Calculated properties

1. ordered ZnS$_{0.2}$Se$_{0.8}$ in No. 82: PBEsol+D3(BJ) electron effective mass m* 0.10 m_0
2. ordered Ga$_{0.2}$Al$_{0.8}$As in No. 119: optB86b-vdW electron effective mass m* 0.12 m_0
3. Al$_2$CaO$_8$Si$_2$ in No. 147: PBEsol electron effective mass m* 0.46 m_0
4. BiFeTe in No. 14: MS0 (remark: doubtful) electron effective mass m* 1.37 m_0